Crystal  Symmetry  System  Functional  Remark  Result
O6RuSr3  C2/m  -  PBEsol+DMFT  -  maximum long-time d-shell magnetic moment in the paramagnetic phase 1.484 μB; largest instantaneous d-shell magnetic moment 2.125 μB; quasiparticle mass renormalization 2.369
Cu2Fe3IrRh2  Fmmm  -  PBEsol+DMFT  -  maximum long-time d-shell magnetic moment in the paramagnetic phase 2.576 μB; largest instantaneous d-shell magnetic moment 2.787 μB
BFe2Ni  I-4  -0.5% [001] uniaxial strain  PBEsol+DMFT  -  maximum long-time d-shell magnetic moment in the paramagnetic phase 1.610 μB; largest instantaneous d-shell magnetic moment 2.281 μB; quasiparticle mass renormalization 2.901
GaSe4V  P-1  -  PBEsol+DMFT  -  maximum long-time d-shell magnetic moment in the paramagnetic phase 0.570 μB; largest instantaneous d-shell magnetic moment 1.951 μB; quasiparticle mass renormalization 1.387
HfSe8V2Zr  P2/m  1 GPa  PBEsol+DMFT  -  maximum long-time d-shell magnetic moment in the paramagnetic phase 0.964 μB; largest instantaneous d-shell magnetic moment 2.006 μB; quasiparticle mass renormalization 1.869
Ir7Mn  I4/mmm  -  PBEsol+DMFT  -  maximum long-time d-shell magnetic moment in the paramagnetic phase 2.237 μB; largest instantaneous d-shell magnetic moment 2.840 μB
CrPt12Sn3  P4/mmm  -  PBEsol+DMFT  -  maximum long-time d-shell magnetic moment in the paramagnetic phase 3.669 μB; largest instantaneous d-shell magnetic moment 3.871 μB
NiO4Pb3  R-3c  -  PBEsol+DMFT  -  maximum long-time d-shell magnetic moment in the paramagnetic phase 1.848 μB; largest instantaneous d-shell magnetic moment 1.901 μB
As2Co5Sn  Immm  -  PBEsol+DMFT  -  maximum long-time d-shell magnetic moment in the paramagnetic phase 0.504 μB; largest instantaneous d-shell magnetic moment 1.481 μB; quasiparticle mass renormalization 1.684
C3FeS6Ta6  C2/m  -  PBEsol+DMFT  doubtful: the result may owe much to the strain of another method's geometry  maximum long-time d-shell magnetic moment in the paramagnetic phase 0.394 μB; largest instantaneous d-shell magnetic moment 1.548 μB
FeCo7  Pmmm  -  PBEsol+DMFT  -  maximum long-time d-shell magnetic moment in the paramagnetic phase 1.924 μB; largest instantaneous d-shell magnetic moment 2.456 μB
TiAl3-type Pt3V  -  ε_biax = -1.2% in the (001) plane  PBEsol+DMFT  -  maximum long-time d-shell magnetic moment in the paramagnetic phase 0.604 μB; largest instantaneous d-shell magnetic moment 1.950 μB; quasiparticle mass renormalization 1.388
ordered Mo0.5W0.5Al5  P312  -  PBEsol+DMFT  -  maximum long-time d-shell magnetic moment in the paramagnetic phase 0.058 μB; largest instantaneous d-shell magnetic moment 1.726 μB; quasiparticle mass renormalization 1.031
BeMnO2  I-42d  -  PBEsol+DMFT  not the ground state  maximum long-time d-shell magnetic moment in the paramagnetic phase 4.803 μB; largest instantaneous d-shell magnetic moment 4.823 μB
Co4Mo3Sn2  P-3m1  strained +2.25% in shear between [1-100] and [0001]  PBEsol+DMFT  -  maximum long-time d-shell magnetic moment in the paramagnetic phase 0.886 μB; largest instantaneous d-shell magnetic moment 1.831 μB; quasiparticle mass renormalization 2.083
MnZn  P4/mmm  -  PBEsol+DMFT  -  maximum long-time d-shell magnetic moment in the paramagnetic phase 3.247 μB; largest instantaneous d-shell magnetic moment 3.433 μB
Mn3Sn  Fm-3m  -  PBEsol+DMFT  not the ground state  maximum long-time d-shell magnetic moment in the paramagnetic phase 3.081 μB; largest instantaneous d-shell magnetic moment 3.344 μB
Co6Ge6Ti  P6/mmm  -  PBEsol+DMFT  -  maximum long-time d-shell magnetic moment in the paramagnetic phase 0.380 μB; largest instantaneous d-shell magnetic moment 1.643 μB; quasiparticle mass renormalization 1.353
W2Ir3Co3  P-6m2  -1.5% biaxial strain in the (11-20) plane  PBEsol+DMFT  -  maximum long-time d-shell magnetic moment in the paramagnetic phase 0.302 μB; largest instantaneous d-shell magnetic moment 1.480 μB; quasiparticle mass renormalization 1.424
CoNi12Pt3  P4/mmm  -  PBEsol+DMFT  -  maximum long-time d-shell magnetic moment in the paramagnetic phase 1.456 μB; largest instantaneous d-shell magnetic moment 1.813 μB; quasiparticle mass renormalization 2.382
Al2Ru  I4/mmm  -  PBEsol+DMFT  -  maximum long-time d-shell magnetic moment in the paramagnetic phase 0.063 μB; largest instantaneous d-shell magnetic moment 1.383 μB; quasiparticle mass renormalization 1.097
TiMoFe  Imma  -  PBEsol+DMFT  -  maximum long-time d-shell magnetic moment in the paramagnetic phase 0.349 μB; largest instantaneous d-shell magnetic moment 1.812 μB; quasiparticle mass renormalization 1.338
BaVAs2O8  C2/m  +1% biaxial strain in the (001) plane, other dimensions held  PBEsol+DMFT  -  maximum long-time d-shell magnetic moment in the paramagnetic phase 0.987 μB; largest instantaneous d-shell magnetic moment 1.521 μB
Co3Fe3Ni2  Fmmm  -  PBEsol+DMFT  -  maximum long-time d-shell magnetic moment in the paramagnetic phase 1.982 μB; largest instantaneous d-shell magnetic moment 2.450 μB